Simulation summary

With GLLB-SC, we obtain for AlN in F-43m (-1% biaxial strain in the (111) plane) an electron band mass of 0.41 m_e.
Calculations on CdZn5O6 in P3m1 with r2SCAN meta-GGA yield a volume per atom of 12 Å³/atom.
With DFT (PBE), we obtain for Li2CuF4 in P2_1/c a volume per atom of 10 Å³/atom.
With r2SCAN meta-GGA, we obtain for HgCd3S2Se2 in P3m1 (+2% biaxial strain in (0001), no Poisson relaxation) an average nearest-neighbor distance of 2.623 Å, a minimum first-shell coordination distance d_min of Se of 2.669 Å and a d_max from Se to its first coordination shell of 2.693 Å.
With DFT (PBE), we obtain for CdZrN2 in R-3m a volume per atom of 13 Å³/atom.
With SevenNet-0 (machine-learned potential), we obtain for RuNi3CuAl5 in P4mm an enthalpy of formation of -0.6 eV/atom.
Calculations on SrZrO3 in Amm2 with DFT-LDA yield a calculated bandgap energy of 3.5 eV.
With DFT (PBEsol), we obtain for Ruddlesden-Popper Ba2SnO4 in I4/mmm a static dielectric constant of 18.
Calculations on Pb2SnTiO6 in P4/mmm with revTPSS (remark: doubtful: it includes the strain energy of another functional's geometry) yield an enthalpy of formation of -1.9 eV/atom.
With DFT (PBEsol), we obtain for MgZn2O3 in P6_3mc a relative energy vs. the P3m1 ordering with 33% heteroatomic pairs of 0.311 meV per atom.
With DFT (PBEsol), we obtain for LaTe in Fm-3m (same cell size and shape as LaSe) a mean density of states in a window of roughly ±0.2 eV centred on EF of 0.471 states/eV per atom and a mean magnitude of the group velocity on the Fermi surface of 9.575 10⁵ m/s.
Calculations on KLaZr2O6 in Fm-3m with DFT (PBEsol) yield a volume per atom of 14 Å³/atom.
With PW91, we obtain for Ga2AlAs3 in Cm (remark: doubtful: it includes the strain energy of another functional's geometry) a relative energy vs. the Cm ordering with 50% heteroatomic pairs of -0.915 meV per atom.
Calculations on KCuVN2 in P-4m2 with PET-OMat-S (machine-learned potential) yield a volume per atom of 16 Å³/atom.
With DFT (PBE), we obtain for Li2TaPO6 in P4/m (pressurized to 8 GPa) (remark: without LO-TO splitting) a highest-frequency Γ mode without LO–TO splitting of 967 cm⁻¹.
Calculations on CdZnSeTe in R3m ((10-10) in-plane biaxial strain of +2.4%) with DFT (PBE) yield a volume per atom of 31 Å³/atom.
With DFT (PBE), we obtain for BaPbSn2O6 in I-42m a hole effective mass (harmonic mean over directions) of 1.786 m_e.
Calculations on CoAgAl2 in P4/mmm (-3% biaxial strain in (001), no Poisson relaxation) with WC yield a total magnetic moment per atom of 0.1 Bohr magnetons per atom.
Calculations on HfMoSi2 in Pmm2 with r2SCAN meta-GGA yield a calculated bandgap energy of 0.0 eV.
Calculations on ReCuPt4Ga2 in R-3m with DFT (PBEsol) yield an enthalpy of formation of -0.1 eV/atom.
Calculations on Sn3GeO4 in P21 (-2% biaxial strain in the (010) plane) with r2SCAN meta-GGA yield an electron band mass of 0.34 m_e.
With r²SCAN+rVV10, we obtain for W2GeSi3 in Cm (under uniaxial strain of +1% in the [001] direction) a calculated bandgap energy of 0.0 eV.
Calculations on Rb2Au2I5Cl in Cm ((100) in-plane biaxial strain of -3%) with r2SCAN meta-GGA yield a d_max from Cl to its first coordination shell of 2.357 Å and an out-of-plane strain ε⊥ for the (100) orientation of 1.551 %.
Calculations on TaVMoSi6 in P2 (pressurized to 3 GPa) with CHGNet 0.3.0 (machine-learned potential) yield a volume per atom of 13 Å³/atom.